Task: estimate the GGA-PBEsol result for monoclinic GeSi2N4 (Pm).
Answer: theoretical widest DOS gap near the Fermi level EF 3.661 eV and theoretical HOMO-LUMO gap 3.661 eV

Q: What does PET-MAD-S 1.6 (machine-learned potential) give for a neutral vacancy on the molybdenum sublattice (VMo) (next to 6 N) in trigonal NbMo2CN2 (P3m1) (24-atom supercell, referenced to the pure elements)?
A: The energy of formation is 0.76 eV.

Q: What does DFT-LDA give for a neutral Fe interstitial in Zr2Fe (I4/mcm) (24-atom cell, Fe-rich) (remark: doubtful: it includes the strain energy of another functional's geometry)?
A: The energy of formation is 0.24 eV.

Q: What does GGA-PBE give for trigonal Zn2SSe (P3m1) (remark: doubtful: it includes the strain energy of another functional's geometry)?
A: The heat of formation is -0.73 eV/atom.

Task: estimate the GGA-PBEsol result for a (110) slab of cubic VRuSi (F-43m) (d_slab = 10.0 Å).
Answer: mean nearest-neighbor separation 2.387 Å, film thickness t from the outermost nuclear positions 8.040 Å and smallest interatomic separation 2.327 Å

Q: What does DFT-LDA give for tetragonal Ba2YCu3O8 (P4/mmm)?
A: The D(E) averaged from about 0.4 eV below to about 0.4 eV above EF is 0.515 states/eV per atom.

Task: estimate the GGA-PBEsol result for the (001) surface of Mg2ZnSi2 (P2/c) (13.3 Å film).
Answer: D(E) averaged from about 0.2 eV below to about 0.2 eV above EF 0.206 states/eV per atom

Q: What does DFT-LDA give for MgSn3O4 (Pmm2)?
A: The lowest Γ-point phonon frequency excluding acoustic modes (imaginary reported as negative) is 72.13 cm⁻¹.

Task: estimate the GGA-PBE result for a neutral aluminum-on-indium antisite defect (AlIn) (site 1 of 3) in trigonal InAlSb2 (P3m1) (36-atom supercell, referenced to the pure elements) (remark: doubtful: it includes the strain energy of another functional's geometry).
Answer: energy of formation -0.36 eV

Task: estimate the r2SCAN+D3(BJ) result for a nanosheet of α-SnO (3 layers thick).
Answer: mean nearest-neighbor separation 2.222 Å, distance between the outermost atomic planes 11.99 Å and average interlayer distance d 4.830 Å

Q: What does GGA-PBEsol give for half-Heusler LiGaSi?
A: The mass density is 3.454 g/cm^3.

Task: estimate the GGA-PBE result for a (10-10) slab of NiAs-type MoN (P63/mmc) (d_slab = 10.0 Å).
Answer: WF 3.75 eV
Experiment gives MoN (phase not stated) a work function of 5.33 eV (capacitor top electrode material).

Q: What does GGA-PBE give for trigonal HfTa2Si9C12 (P31m)?
A: The V/N is 11.6 A^3/atom.

Task: estimate the GGA-PBE result for a (11-20) slab of rhombohedral Sn2GeSi (R3m) (4.3 Å film with H-terminated surfaces) (remark: doubtful: it includes the strain energy of another functional's geometry).
Answer: surface energy referenced to the bulk and molecular H2 0.350 J/m2

Task: estimate the r²SCAN result for a neutral ruthenium-on-tantalum antisite defect (RuTa) in tetragonal TaRuCo2 (P4/mmm) (32-atom supercell, referenced to the pure elements).
Answer: energy of formation 1.86 eV

Task: estimate the GGA-PBE result for N substituting for P (next to 3 Al and 1 In) in In5Al3P2Sb6 (Pm) (1 in 4) (remark: doubtful: it includes the strain energy of another functional's geometry).
Answer: substitutional energy 1.09 eV

Task: estimate the GGA-PBEsol result for a (110) slab of L10 FePt (P4/mmm) (d_slab = 7.6 Å).
Answer: WF 5.08 eV

Task: estimate the GGA-PBE result for P substituting for Se (site 2 of 2) in Cd5Se2Te3 (R3m) (16.7% P).
Answer: lattice parameter along the a axis 4.547 Å, unit-cell parameter c 55.71 Å, mean distance between the dopant and its 4 nearest neighbours 2.553 Å and change in cell volume per atom -1.036 %

Task: estimate the r²SCAN result for a (10-10) slab of rhombohedral SiGe (R-3m) (3.4 Å film with H-terminated surfaces).
Answer: electron affinity (EA) 2.88 eV

Q: What does SevenNet-0 (machine-learned potential) give for Li4AlTaO6 (Amm2)?
A: The K0 is 82 GPa.

Q: What does GGA-PBE give for orthorhombic perovskite CsPbBr3?
A: The lattice parameter along the a axis is 10.11 Å, the lattice constant b is 4.654 Å, the unit-cell parameter c is 17.17 Å, the mass density is 4.768 g/cm^3, the mean nearest-neighbor separation is 3.149 Å and the smallest interatomic separation is 2.897 Å.
Measurements on CsPbBr3 (Pnma) find a = 5.874 Å (perovskite, on the paper's own axes) and a density of 4.87 g/cm³ (orthorhombic, 300 K).

Q: What does GGA-PBEsol give for carbon at the nitrogen position (CN) (site 4 of 8) in monoclinic Ge3Si3N8 (Pm) (1 of 16 replaced)?
A: The lattice parameter along the a axis is 7.817 Å, the lattice constant b is 3.010 Å, the unit-cell parameter c is 7.880 Å, the mean distance between the dopant and its 3 nearest neighbours is 1.861 Å and the change in cell volume per atom is 1.112 %.

Q: What does r²SCAN give for the neutral hydrogen interstitial (H_i) in monoclinic MgZn4O5 (Cm) (30-atom supercell, referenced to the pure elements)?
A: The energy of formation is 1.70 eV.

Q: What does GGA-PBEsol give for a (010) slab of monoclinic AlTaO4 (C2/c) (d_slab = 10.0 Å)?
A: The electron affinity (EA) is 3.86 eV.

Task: estimate the PBE+D3(BJ) result for a (0001) slab of β-Sn3N4 (d_slab = 8.6 Å).
Answer: electron affinity (EA) 5.77 eV

Q: What does GGA-PBE give for a neutral Si vacancy (site 3 of 7) in Ta2W2GeSi7 (Imm2) (24-atom cell, from the pure elements)?
A: The energy of formation is 2.52 eV.

Q: What does r²SCAN give for tetragonal Li2PbGeS4 (I-42m)?
A: The lattice parameter along the a axis is 6.517 Å and the unit-cell parameter c is 7.863 Å.
Experimentally, it has a = 6.522, c = 7.76 Å (tetragonal, 173 K).

Task: estimate the GGA-PBE result for a (001) slab of cubic GaSb (Pa-3) (d_slab = 3.8 Å).
Answer: mean nearest-neighbor separation 2.645 Å, film thickness t from the outermost nuclear positions 2.542 Å and smallest interatomic separation 2.645 Å

Task: estimate the GGA-PBE result for a neutral Te vacancy (site 2 of 2) in ScTe (P63/mmc) (32-atom cell).
Answer: D(E) averaged from about 0.4 eV below to about 0.4 eV above EF 0.780 states/eV per atom

Task: estimate the GGA-PBEsol result for orthorhombic MgNi2P (Pnma).
Answer: V/N 12.4 A^3/atom

Task: estimate the PET-MAD-S 1.6+D3(BJ) (machine-learned potential) result for monoclinic SnPtS4 (P2/m).
Answer: K0 46 GPa

Task: estimate the GGA-PBEsol result for rhombohedral LaYSc2O6 (R3).
Answer: heat of formation -3.46 eV/atom